Calculations on Cd2NiO4 (space group P4_122) (temperature: 600, carriers: holes, doping: 19) with AMSET, without screening, in r²SCAN+U with spin-orbit coupling yield a hole mobility at 600 K (AMSET) of 1 cm² V⁻¹ s⁻¹, a S (AMSET, p = 10¹⁹ cm⁻³, T = 600 K) of 624 μV K⁻¹ and a maximum p-type power factor at 600 K from AMSET of 6.7 μW/(cm K²).

With AMSET without the carriers' screening of phonons (r²SCAN's bands fitted to HSE06's, with spin-orbit coupling), we obtain for ruthenium tetraphosphide (space group P4_12_12) (temperature: 600, bands: hse06, carriers: holes, doping: 19) a hole mobility at 600 K (AMSET) of 51 cm² V⁻¹ s⁻¹, an AMSET hole mobility along the second-best axis at 600 K of 49 cm² V⁻¹ s⁻¹, a fraction of hole scattering due to polar phonons in the pure crystal at 600 K of 91 %, a hole POP scattering rate at 600 K (undoped crystal) of 37.1 per ps, a hole drift mobility μ computed using AMSET at a carrier density of 10¹⁹ cm⁻³ and 600 K of 40 cm² V⁻¹ s⁻¹ and an electrical conductivity σ computed with AMSET for 10¹⁹ cm⁻³ hole doping at 600 K of 64 S/cm.